With DFT (LDA), we obtain for the (0 1 0) TaW2Mo surface (Cmm2) (6.8-Å-thick slab) (remark: doubtful: it includes the strain energy of another functional's geometry) a surface energy γ of 3.5 J/m^2.
Calculations on the (0 0 1) epsilon-FeSi surface (P213) (8.8-Å-thick slab) with DFT (PBE) (remark: doubtful: it includes the strain energy of another functional's geometry) yield a surface energy γ of 2.4 J/m^2.
With WC, we obtain for the (1 1 0) MoGeSi surface (I4mm) (11.6-Å-thick slab) (remark: doubtful: it includes the strain energy of another functional's geometry) a surface energy γ of 2.1 J/m^2.
Calculations on the (0 0 1) TaW2 surface (Fmmm) (13.6-Å-thick slab) with DFT (PBEsol) (remark: doubtful: it includes the strain energy of another functional's geometry) yield a surface energy γ of 3.5 J/m^2.
Calculations on the (1 1 0) δ-TiN surface (5.9-Å-thick slab) with DFT (r2SCAN) yield a surface energy γ of 3.0 J/m^2.
Calculations on the (10-10) BaTaS3 surface (P63/mmc) (17.7-Å-thick slab) with SevenNet-l3i5 (machine-learned potential) yield a surface energy γ of 0.1 J/m^2.
With MACE-MPA-0 (machine-learned potential), we obtain for the (0 0 1) MoAlB MAB phase surface (7.7-Å-thick slab) a surface energy γ of 2.7 J/m^2.
Calculations on the (0 0 1) PdAu2 surface (I4/mmm) (6.0-Å-thick slab) with DFT (PBE) yield a surface energy γ of 1.0 J/m^2.
Calculations on the (11-20) SiC surface (R-3m) (4.6-Å-thick slab) with DFT (LDA) (remark: doubtful: it includes the strain energy of another functional's geometry) yield a surface energy γ of 2.5 J/m^2. Measurements on SiC (phase not stated) find a mean surface energy of 2.8 J/m² (ceramic).
With DFT (LDA), we obtain for the (010) surface of HfZr2N3 (Immm) (6.8 Å film) (remark: doubtful: it includes the strain energy of another functional's geometry) a surface energy γ of 1.9 J/m^2.
Calculations on the (111) surface of Pt3Au (Pm-3m) (4.6 Å film) with DFT (PBEsol) (remark: doubtful: it includes the strain energy of another functional's geometry) yield a surface energy γ of 1.8 J/m^2.
Calculations on the (10-10) B4 MgS surface (10.5-Å-thick slab) with LAK yield a surface energy γ of 0.7 J/m^2.